Simulation summary

| compound | space group | case | method | remark | result |
|---|---|---|---|---|---|
| NiPtZr2Ge4 | Pm, #6 | point defect Sb_Ge (next to 2 Ni and 1 Pt), 1 out of 16 | LDA | - | average DOS within approximately ±0.4 eV of the Fermi level 0.520 states/eV per atom |
| FeCoAl2 | - | (110) film, about 8 Å thick, with Ir for the outermost Co | PBEsol | doubtful | net magnetization 0.30 Bohr magnetons per atom |
| In4AlPSb4 | R3m | neutral P-on-In antisite (site 2 of 4), 30-atom cell | r2SCAN | - | average outward movement of the atoms coordinating the defect site -0.096 Å; displacement d_max of the most displaced host atom 0.305 Å |
| TaWSe2Te2 | P3m1 | neutral Se-on-Te antisite (site 4 of 4), 36-atom cell | r²SCAN+rVV10 | - | average outward movement of the atoms coordinating the defect site -0.065 Å; displacement d_max of the most displaced host atom 0.065 Å |
| IrCo7Ni2 | C2/m | (100) surface, 6.2 Å film | LDA | - | work function Φ 4.29 eV |
| Co2SrPAs | I4mm, #107 | - | PBEsol+SOC | - | average DOS within approximately ±0.2 eV of the Fermi level 0.750 states/eV per atom; largest on-site spin moment 0.289 μB; maximum absolute local orbital moment 0.003 μB |
| RhLaSr2 | Cm, #8 | point defect Rh_i×, calculated in a cell of 36 atoms | r2SCAN | - | displacement d_max of the most displaced host atom 0.123 Å |
| AlScO3 perovskite | - | point defect Li_Sc, 1 out of 8 | WC | doubtful: the moment doesn't fit the electron count, so bands are partly filled on this k-mesh | net spin magnetisation per cell 1.63 μB; largest on-site spin moment 0.369 μB |
| Cu2Ca3O5 | Immm, #71 | (010) face, d_slab = 7.6 Å | PBEsol | - | work function Φ 4.14 eV |
| Pt4HfS4Se6 | Cm, #8 | - | optB88-vdW | doubtful: it includes the strain energy of another functional's geometry | heat of formation -0.63 eV atom⁻¹ |
| Pd7ScAs2 | I4/mmm, #139 | - | PET-OMat-S (machine-learned potential) | - | lowest zone-center optical phonon frequency (negative if imaginary) 66.57 cm⁻¹ |
| Zr8C5N3 | R-3m, #166 | point defect B_C (site 2 of 3), 1 out of 10 | r2SCAN | - | average DOS within approximately ±0.4 eV of the Fermi level 0.222 states/eV per atom |
| ZrTeS4 | - | neutral Te vacancy in a sheet, 36-atom cell, from the pure elements | r²SCAN+D3(BJ) | - | formation energy 3.18 eV |
| Ga5CoIr6 | Immm, #71 | (001) face, d_slab = 12.7 Å | PBEsol | - | mean nearest-neighbor separation 2.537 Å; distance between the top and bottom atomic planes of the slab 11.21 Å; closest atom–atom distance 2.483 Å |
| Mo2NbSe6 | Cm, #8 | - | r²SCAN+D3(BJ) | - | unit cell dimension a 12.83 Å; lattice constant b 3.365 Å; c-axis length 10.05 Å; ρ 6.745 g/cm³; mean nearest-neighbor separation 2.535 Å; lattice angle β of the conventional cell 120.6 ° |
| open-framework Si (Si24) | - | point defect F_Si (site 2 of 3), 1 out of 36 | PBEsol | - | substitutional energy -1.12 eV |
| Mo2N3 | Cm | (010) surface, 12.8 Å film | HISS | - | computed bandgap 0.24 eV |
| Bi2Pt | P-3m1, #164 | - | HSE06 | - | average DOS within approximately ±0.4 eV of the Fermi level 0.492 states/eV per atom |
| CoPtO2 delafossite | - | point defect Cd_Co, 1 out of 7 | HISS | doubtful | average DOS within approximately ±0.4 eV of the Fermi level 0.069 states/eV per atom |
| Rb2NiBr4Cl2 | I4/mmm | - | ωB97X | - | computed largest gap near EF 5.042 eV; computed gap between the highest occupied and lowest unoccupied levels 5.042 eV |
| Zr3Al2 | P42/mnm | (100) surface, 15.2 Å film | vdW-DF2 | doubtful: it includes the strain energy of another functional's geometry | surface energy γ 1.62 J/m^2 |
| Cu6PdPt5 | P2/m, #10 | - | EAM (force field) | without LO-TO splitting | highest optical phonon frequency at Γ 246 cm⁻¹ |
| AlGaAsSb | R3m, #160 | (11-20) face, d_slab = 10.4 Å | HSE06 | - | computed bandgap 1.17 eV |
| MgSn7O8 | Amm2 | sheet, 2 layers | HSE06+D3(BJ) | doubtful | E_vac − E_VBM 4.79 eV |
| WTi6O12 | R-3, #148 | (10-11) face, d_slab = 11.3 Å | r²SCAN+D3(BJ) | - | work function Φ 4.43 eV |
| RbNbCl6 | R-3m | - | HSE12s | - | computed bandgap 3.34 eV |
| CaMoO4 | I41/amd | neutral Ca vacancy, 48-atom cell, from the pure elements | HSE06 | doubtful: it includes the strain energy of another functional's geometry | formation energy 12.84 eV |
| Sn2RhHf6 | P-62m, #189 | point defect Sc_Hf (13-fold site), 1 out of 18 | r²SCAN+rVV10 | - | average DOS within approximately ±0.4 eV of the Fermi level 0.755 states/eV per atom |
| Zn2Cu3Mg | - | (10-10)-oriented slab, ca. 11 Å thick, outermost copper exchanged for silver | PBEsol | - | work function Φ 4.32 eV |
| NiPd2Pt2Fe4 | - | (100)-oriented slab, thickness ≈ 11 Å, indices referred to the ordered cell, Mn substituted for the outermost Pd | r2SCAN | - | net magnetization 2.04 Bohr magnetons per atom |
| MgPdF6 | R-3 | (10-10) surface, 7.2 Å film | r2SCAN | - | surface energy γ 1.34 J/m^2 |
| MgTiN2 | R-3m | (10-10) surface, 5.2 Å film | r²SCAN+D3(BJ) | - | work function Φ 3.80 eV |